Compound & Symmetry & System & Theory & Result \\
\hline
Sn$_{2}$PtS$_{3}$Se$_{3}$ & No. 8 & under an applied pressure of 2 GPa & HSE & calculated bandgap energy 1.27 eV \\
hexagonal tantalum disilicide & - & - & HSE & softest optical mode frequency at q = 0 (negative if unstable) 111.0 cm⁻¹ \\